First-principles data

ordered Mg0.25Zn0.75Se in P-43m, rhodium-on-zinc substitution (Rh_Zn), chemically ordered alloy
functional: r2SCAN meta-GGA
Bader charge of the Rh atom in charge state +2: 0.41 e
Bader charge of the Rh atom in charge state +1: 0.43 e
Bader charge of the Rh atom in charge state 0: 0.45 e
Bader charge of the Rh atom in charge state -1: 0.22 e